{"formula": "cubic InNiRhMg", "sg": "F-43m, #216", "xc": "r2SCAN+rVV10", "heat of formation [eV atom⁻¹]": -0.38}
{"formula": "tetragonal Al2Os2LaB", "sg": "P4/mmm, #123", "xc": "r2SCAN", "heat of formation [eV atom⁻¹]": -0.61}
{"formula": "BaCaSb", "sg": "P4/nmm", "xc": "r2SCAN", "heat of formation [eV atom⁻¹]": -1.01}
{"formula": "tetragonal ZnBeTe2", "sg": "P-4m2, #115", "xc": "MS0", "heat of formation [eV atom⁻¹]": -0.44}